Calculated properties

compound & space group & case & method & theoretical energy gap [eV] \\
\hline
monoclinic HfPtSe$_4$ & C2/m & +3.6% biaxial strain in the (100) plane & PBE+D3(BJ) & 0.00 \\
orthorhombic SrLaCuO$_4$ & Cmmm & - & WC & 0.00 \\
buetschliite (K$_2$CaC$_2$O$_6$) & - & - & HSE06@PBE & 6.54 \\
Li$_3$ScGa$_2$S$_6$ & - & 2D slab & hybrid DFT (HSE06) & 3.56 \\
Tl2Ga2Se3Te & P3m1 & - & hybrid DFT (HSE06) & 0.18 \\
orthorhombic ordered In$_{0.25}$Al$_{0.75}$P$_{0.5}$As$_{0.5}$ & Pmm2 & - & HSE06@PBE & 1.80 \\
monoclinic Al$_7$As$_3$Sb$_4$ & Cm & - & hybrid DFT (HSE06) & 1.50 \\
orthorhombic ordered W$_{0.5}$Mo$_{0.5}$N & Pnnm & - & DFT (LDA) & 0.00 \\